Simulation summary

crystal & symmetry & system & theory & result & experiment \\
\hline
AgGaS2 & I4/mcm & - & HSE06 & computed Eg 1.77 eV & AgGaS2 (I-42d): band gap = 2.76 eV (298 K) \\
Ni3GaSi2 & P6/mmm & - & r2SCAN & incompressibility 175 GPa & - \\
CuNi3O6 & Cmmm & - & r2SCAN & shear modulus 80 GPa; Young's modulus (Y) 214 GPa & - \\
CuTiSbS4 & Pnma & - & r2SCAN+rVV10 & formation energy -0.84 eV atom⁻¹ & - \\
CuTiTaO5 & C2/m & - & r2SCAN & shear modulus 23 GPa; Young's modulus (Y) 65 GPa & - \\
Ca3RuO5 & P4/mbm & - & r2SCAN & formation energy -2.53 eV atom⁻¹ & - \\
CrWN2 & P-3m1 & - & r2SCAN & largest site-resolved magnetic moment 2.15 μB; μ0M 0.00 T; spin polarization ratio at the Fermi energy (absolute value) 0.00 %; energy gain of the FM state over the most stable alternative spin configuration -261 meV per magnetic atom & - \\
L12 Mn3Ir & - & - & r2SCAN & largest site-resolved magnetic moment 3.74 μB; μ0M 0.78 T; spin polarization ratio at the Fermi energy (absolute value) 37 %; energy gain of the FM state over the most stable alternative spin configuration -399 meV per magnetic atom & ordered moment = 2.6 μB (L12 (AuCu3 type), for Mn) \\
CoSn2O2F3 & P21/c & - & r2SCAN+U+rVV10 & energy above the convex hull of competing phases 56 meV atom⁻¹ & - \\
NaAl(CO3)2 & R-3 & compare: mixture & LDA against the same mixture relaxed again & formation energy with respect to competing phases (LDA) -122 meV atom⁻¹ & - \\
Li25MnO13 & C2/m & - & HSE06 & formation energy -1.80 eV atom⁻¹ & - \\
NbCr2AlC2 & P63/mmc & double counting: fixed, bands: r2scan, kelvin: 600 & r2SCAN+DMFT at 600 K with a fixed double counting, paramagnetic & DMFT bandgap Eg in the PM phase 0.0 eV; largest persistent on-site moment along one axis in the paramagnetic DMFT solution 0.82 μB; largest instantaneous local magnetic moment along one axis from DMFT 2.10 μB & - \\